Computed values

a (100)-oriented Zn2Rh2Ba surface in I4/mmm, No. 139 (11.2 Å film) was studied in HSE06 (remark: doubtful: it includes the strain energy of another functional's geometry), where its surface energy γ equals 1.0 J m-2. The (001) surface of In2Se in Cmcm (6.0 Å film) was studied in LDA (remark: doubtful: it includes the strain energy of another functional's geometry), where its surface energy γ equals 0.3 J m-2. Within r2SCAN, a (010)-oriented Al4PAsSb2 surface in Cm, No. 8 (10.4 Å film) is found to have a surface energy γ of 0.7 J m-2. Within PET-OMAD-S (machine-learned potential), the (10-10) surface of BaMgAu2Zn2 in P-3m1 (11.7 Å film) is found to have a surface energy γ of 0.9 J m-2.